Compound	Space group	Case	Method	Result
Li₄Fe₄As₃Bi	P4mm	-2.4% strain along [001], no Poisson relaxation	GGA-PBEsol	average distance from each atom to its closest neighbor 2.454 Å; shortest bond length from Bi to its first coordination sphere 2.560 Å; maximum distance from Bi to its first-shell neighbors 2.733 Å
Ta-Nb-Ru compound Ta₃NbRu₄	I4/mmm	+3.6% strain along [001], no Poisson relaxation	GGA-PBE	average distance from each atom to its closest neighbor 2.757 Å; shortest bond length from Ru to its first coordination sphere 2.715 Å; maximum distance from Ru to its first-shell neighbors 3.286 Å
In-Al compound InAl₃	P6̄m2	lattice parameters set to CdAl₃ values	GGA-PBEsol	average distance from each atom to its closest neighbor 2.813 Å; average distance from the In site to its 12 nearest neighbors 2.994 Å
ScTaO₄ (scandium tantalate)	P4̄m2	lattice parameters set to LuTaO₄ values	GGA-PBE	average distance from each atom to its closest neighbor 2.035 Å; average distance from the Sc site to its 4 nearest neighbors 2.078 Å
EuGeSb₂	P3m1	lattice parameters set to EuSiSb₂ values	GGA-PBEsol	average distance from each atom to its closest neighbor 2.734 Å; average distance from the Ge site to its 4 nearest neighbors 2.618 Å
Ge₂SbInTe₅	P3m1	lattice parameters set to Ge₂SbGaTe₅ values	rVV10	average distance from each atom to its closest neighbor 2.982 Å; average distance from the In site to its 3 nearest neighbors 2.933 Å
Li₂TaSbO₆	R3	shear strain of +3% between the [0001] and [112̄0] directions	GGA-PBEsol	average distance from each atom to its closest neighbor 1.964 Å; shortest bond length from Li to its first coordination sphere 1.970 Å; maximum distance from Li to its first-shell neighbors 2.022 Å
Sc2InN3	Immm	+2.4% biaxial strain in the (001) plane, other dimensions held	GGA-PBEsol	average distance from each atom to its closest neighbor 2.258 Å; shortest bond length from N to its first coordination sphere 2.230 Å; maximum distance from N to its first-shell neighbors 2.356 Å
PtS (platinum(II) sulfide)	P4₂/m	lattice parameters set to PdS values	GGA-PBE	average distance from each atom to its closest neighbor 2.346 Å; average distance from the Pt site to its 4 nearest neighbors 2.363 Å
Ag₃AsO₄ (silver arsenate)	P4̄3n	lattice parameters set to Ag₃PO₄ values	r²SCAN	average distance from each atom to its closest neighbor 1.930 Å; average distance from the As site to its 4 nearest neighbors 1.702 Å
tin silicide (SnSi₃)	Fmm2	+3% strain along [001], no Poisson relaxation	GGA-PBEsol	average distance from each atom to its closest neighbor 2.440 Å; shortest bond length from Sn to its first coordination sphere 2.578 Å; maximum distance from Sn to its first-shell neighbors 2.650 Å
Ru3PtNi8	C2/m	on the lattice of Fe3PtNi8	GGA-PBEsol	average distance from each atom to its closest neighbor 2.468 Å; average distance from the Ru site to its 12 nearest neighbors 2.505 Å